First-principles data

## LaBrI2 (P21/m, No. 11)
vdW-DF-cx results
direction-averaged hole mass mh (harmonic mean): 0.666 m_e

## Zn2PdBa (R-3m, No. 166), fixed BaCuZn2 cell
PBEsol results
remark: without LO-TO splitting
maximum zone-center phonon frequency (no LO-TO splitting): 213 cm-1

## Rb2PoCl6 (Fm-3m, No. 225)
r²SCAN+SOC results
direction-averaged hole mass mh (harmonic mean): 2.151 m_e

## YAl2 (I4/mmm, No. 139), fixed Mg2Y cell
HSE06 results
mean density of states in a window of roughly ±0.2 eV centred on EF: 0.762 states/eV per atom
Fermi-surface average of vF: 5.670 10⁵ m/s

## Zn2AuY2Tb (P-3m1, No. 164)
PBEsol results
ΔEf: -0.5 eV per atom

## Al3LiY3Ge2 (P-62m, No. 189)
r2SCAN results
volume per atom: 20 Å³/atom

## Sn4Cu3 (C2/m, No. 12), +1.12% shear, axes [100] and [010]
LDA results
calculated bandgap energy: 0.0 eV

## ZnNa2SiTe4 (I-4, No. 82)
PBEsol results
CBM effective mass: 1.40 m_e